* LiGe2VO6 in P21/c: r²SCAN+U frozen-geometry energy gain of ferromagnetic over antiparallel order -11.4 meV per magnetic atom, change in the magnetic energy difference (antiparallel minus parallel) per 1% volume increase 1.86 meV per magnetic atom, excess volume ΔV/V of the FM configuration over the antiparallel configuration 0.26 %, ratio of magnetic moment magnitudes, parallel to antiparallel spin order 1.01, absolute change in the FM–AFM energy difference for a 1% volume increase 1.86 meV per magnetic atom, magnitude of the critical volume strain for the energy crossover of the two magnetic orderings 4.7 %
* KCuCoF<sub>6</sub> in P4/nmm: r²SCAN+U ρ 3.72 g/cm³, decomposition energy (negative if stable) 26 meV per atom
* Ta2W3Re2Ni2 in I4/mmm: r2SCAN ΔH<sub>f</sub> -0.2 eV/atom
* RbV(AsO<sub>4</sub>)<sub>2</sub> in C2/m: r2SCAN net spin moment 0.0 Bohr magnetons per atom
* NaBeAsO<sub>4</sub> in Pc: r2SCAN atomic volume 12 Å³/atom
* KAlSi<sub>2</sub>S<sub>6</sub> in P1: r²SCAN+rVV10 net spin moment 0.0 Bohr magnetons per atom
* Ag<sub>5</sub>In<sub>2</sub>O<sub>6</sub> in P-31m: r2SCAN ρ 7.82 g/cm³, atomization energy per atom 3.58 eV/atom, density of states at the Fermi level 0.45 per eV per atom
* Lu11Ag9F42 in P-6: HSE06 calculated smallest direct gap 4.61 eV, ρ 7.73 g/cm³, decomposition energy (negative if stable) 21 meV per atom
* Li<sub>3</sub>CoFeO<sub>5</sub> in C2: r²SCAN+U calculated band gap 0.3 eV
* Os4Be2Si3 in R-3m: r2SCAN ΔH<sub>f</sub> -0.2 eV/atom
* LiSbSe<sub>2</sub> in P-3m1: r2SCAN atomic volume 23 Å³/atom
* Na<sub>2</sub>PdSb<sub>2</sub> in Cmcm: HSEsol calculated band gap 0.8 eV